When Hf-site Gd at the (011) head-to-tail 90° domain boundary in ferroelectric Pca21 HfO2 (b↔c twin, twin operation (a,c,b), charge state -1, defect at (0.5, 0.5, 0) in the nonpolar parent cell, wall area 74 Å² per defect, O atoms remain in their cation tetrahedra during wall motion) is calculated with HSE06 on r²SCAN+rVV10 geometries (remark: not checked against measurements), the barrier to domain-wall motion in the defect-free reference, same wall area is 0.060 eV.
We ran rev-vdW-DF2 on the dissociation of adsorbed SiClF2 into adsorbed SiClF and F on the Ni/Si-terminated NiSi(111) surface (remark: this method missed its lab check) and found that its activation barrier relative to the adsorbed reactant is 0.65 eV.
When atomic Br adsorbed on Si-terminated ZrSi2(021) (axes c < a < b) is calculated with r²SCAN+rVV10//rev-vdW-DF2 (remark: the same calculation in rev-vdW-DF2 missed its lab check on binding energies), the adsorption free energy in the harmonic approximation at 200 °C and 10 Pa is -2.60 eV, the adsorption free energy in the harmonic approximation at 300 °C and 10 Pa is -2.39 eV and the adsorption free energy in the harmonic approximation at 400 °C and 10 Pa is -2.19 eV.
When gaseous AlBr3(PMe3) (name: tribromo(trimethylphosphine)aluminium) is calculated with binary-encounter-Bethe (BEB) theory on Hartree-Fock orbitals with an ωB97M-V threshold (remark: not checked against measurements), the total electron impact ionisation cross-section at 10 eV is 0.128 Å², the total electron impact ionisation cross-section at 12 eV is 1.44 Å², the total electron impact ionisation cross-section at 15 eV is 5.01 Å², the total electron impact ionisation cross-section at 20 eV is 11.3 Å², the total electron impact ionisation cross-section at 30 eV is 19.6 Å² and the total electron impact ionisation cross-section at 50 eV is 25.5 Å².